* zinc blende GaP, phosphorus-site germanium, charge 0, spin 1/2, about C1 symmetry, nucleus: Ga with 3 P at 2.36 to 2.37 Å and 1 Ge at 2.38 Å, 2.38 Å from the atom with the most spin: HSE06 (remark: sensitive to the k-mesh; the isotropic part lacks core polarization) principal ⁶⁹Ga hyperfine value (smallest in size) -48.4 MHz, principal ⁶⁹Ga hyperfine value (middle in size) -48.6 MHz, principal ⁶⁹Ga hyperfine value (largest in size) -50.6 MHz
* wurtzite GaN (P6₃mc), lithium-germanium pair (Li_Ga–Ge_Ga), charge 0, spin 1/2, about Cs symmetry, nucleus: Ga with 4 N at 1.94 to 1.96 Å, 4.36 Å from the atom with the most spin, mean of 2 alike: HSE06 (remark: the isotropic part lacks core polarization) principal ⁶⁹Ga hyperfine value (smallest in size) -4.58 MHz, principal ⁶⁹Ga hyperfine value (middle in size) -6.86 MHz, principal ⁶⁹Ga hyperfine value (largest in size) -7.19 MHz
* β-Ga₂O₃ (C2/m), zinc-iron pair (Zn_Ga–Fe_Ga), charge +2, spin 3, on the Ga site with 4 O at a mean 1.84 Å and the Ga site with 6 O at a mean 2.00 Å, about C1 symmetry, nucleus: Ga with 4 O at 1.82 to 1.87 Å, 6.59 Å from the atom with the most spin: HSE06 (remark: the ground state is unsure; the isotropic part lacks core polarization) principal ⁶⁹Ga hyperfine value (smallest in size) -10.5 MHz, principal ⁶⁹Ga hyperfine value (middle in size) -11.0 MHz, principal ⁶⁹Ga hyperfine value (largest in size) -11.1 MHz